Calculated properties

We ran PBEsol on NiAs-type MoN (P63/mmc) and found that its average DOS within approximately ±0.2 eV of the Fermi level is 0.454 states/eV per atom and its mean Fermi velocity ⟨vF⟩ is 7.103 10⁵ m/s.

When a two-dimensional (2D) nanosheet of Hf3TaS6Se2 (+6% biaxial strain in its plane) is calculated with PBE, the average DOS within approximately ±0.2 eV of the Fermi level is 0.460 states/eV per atom, the strain energy per atom is 72.19 meV/atom and the mean normal membrane stress (tension positive) is 4.493 N/m.